Simulation summary

[the study of a defect (r2SCAN, against HSE06's band edges)] monoclinic ordered Sc0.25Ga0.75N in Cm, no. 8, Ni interstitial (Ni_i): defect's formation energy in mid-gap, under the growth that favours it = 3.49 eV, interstitial's formation energy in mid-gap, from its element = 2.84 eV
[the study of a defect (r2SCAN+rVV10, against HSE06's band edges)] monoclinic Ag2CdSiSe3S in Cm, no. 8, interstitial Cd (Cd_i): defect's formation energy in mid-gap, under the growth that favours it = 2.29 eV, interstitial's formation energy in mid-gap, from its element = 1.28 eV
[the study of a defect (r2SCAN, against HSE06's band edges)] orthorhombic TiSnO4 in Cmmm, no. 65, Ni atom occupying a Ti lattice site (NiTi): defect's formation energy in mid-gap, under the growth that favours it = 1.61 eV
[the study of a defect (r2SCAN, against HSE06's band edges, with one trapped carrier's self-interaction removed)] monoclinic Bi14Mo5O36 in C2, no. 5, Al interstitial (Al_i): defect's formation energy in mid-gap, under the growth that favours it = 1.02 eV, interstitial's formation energy in mid-gap, from its element = -4.04 eV